Calculated properties

According to TM, Mn₂LuSi₂ (I4/mmm) has a calculated bandgap of 0.00 eV. At the hybrid DFT (HSE06) level, Y4PAsBiSb (P2/m) shows a calculated bandgap of 0.00 eV. At the LAK level, InCd₂LiTe₃Se (Cm) shows a calculated bandgap of 1.72 eV. At the MN12-SX level, Zn₂HgMg₂Te₅ (R3m) (under 1 GPa) shows a calculated bandgap of 1.48 eV. According to hybrid DFT (HSE06), Rb₄SeSO₆ (P3m1) has a calculated bandgap of 5.58 eV. According to hybrid DFT (HSE06), Ti₃HfSi₂C₆ (P3m1) (biaxially strained by -0.75% in the (0001) plane) has a calculated bandgap of 1.30 eV. According to r2SCAN+SOC, Ag2Zn4AlSi (P-6m2) has a calculated bandgap of 0.00 eV. According to RS-DDH, rock-salt strontium oxide (Fm-3m) has a calculated bandgap of 5.55 eV. Measurements on it find a band gap of 5.7 eV. According to hybrid DFT (HSE06), Mg2Pd (P-3m1) has a calculated bandgap of 0.00 eV. At the DFT-PBEsol level, ZnY₄Ge₃ (P4/mmm) shows a calculated bandgap of 0.00 eV. According to BEEF-vdW, MoVGe₄ (C2/m) has a calculated bandgap of 0.00 eV. At the DFT (r2SCAN) level, HfSnO4 (P-421m) shows a calculated bandgap of 3.35 eV. At the hybrid DFT (HSE06) level, AgCu₃ (I4/mmm) (constrained to the Pd₃Ag lattice) shows a calculated bandgap of 0.00 eV. According to M08-HX, Cd2Zn2Se3Te (Pm) has a calculated bandgap of 4.17 eV. At the DFT-PBEsol level, AuCu₅ (P2/m) shows a calculated bandgap of 0.00 eV. At the hybrid DFT (HSE06) level, Zn₃Cd₂S₂Se₃ (R3m) (biaxially strained by -1% in the (11-20) plane) shows a calculated bandgap of 1.76 eV.